Simulation summary

Crystal	Symmetry	Case	Theory	Remark	ΔE relative to P42/mnm [meV/atom]
zinc-blende ZnO	-	-	PBEsol	doubtful: it includes the strain energy of another functional's geometry	-24.09
cubic tantalum	Fm-3m, No. 225	-	EAM (force field)	-	61.21
VS2	Pa-3	-	r2SCAN	doubtful: it includes the strain energy of another functional's geometry	73.09
NiBr2	P-3m1	started as C2/m	LDA (VWN)	doubtful: it includes the strain energy of another functional's geometry	0.550
zinc-blende beryllium oxide	-	-	PBEsol+D3(BJ)	-	-18.48